## acetone adsorbed on hydroxylated monoclinic HfO2(-111), with 2.3 terminal OH and 2.3 bridging OH per nm², molecularly adsorbed at 0.76 per nm²
r2SCAN+rVV10 results
remark: a bond of the surface opens
shortest adsorbate–surface O–Hf distance: 2.04 Å
shortest adsorbate–surface C–O distance: 1.53 Å
largest change in C-O bond length on adsorption: 0.152 Å
maximum adsorption-induced C–C bond length change: 0.011 Å